Calculated properties

Q: What does r²SCAN molecular dynamics give for one impact of a neutral 25 eV He atom on rearranged amorphous Si3N4 with F and NH (impinging along the normal, aimed 0.1 Å from the highest Si, with the line 0.69 Å from an F atom 0.6 Å over the top and 0.10 Å from an Si atom 0.8 Å under the top, surface at 0 K, depths below the host's highest atom (above it negative)) (remark: one trajectory, not a mean; a learned potential made the glass)?
A: The instantaneous projectile kinetic energy (t = 0.4 fs) is 24.99 eV, the instantaneous projectile kinetic energy (t = 2.2 fs) is 24.92 eV, the instantaneous projectile kinetic energy (t = 4.1 fs) is 23.92 eV, the instantaneous projectile kinetic energy (t = 6.1 fs) is 16.50 eV, the instantaneous projectile kinetic energy (t = 7.1 fs) is 12.25 eV and the instantaneous projectile kinetic energy (t = 8.7 fs) is 14.82 eV.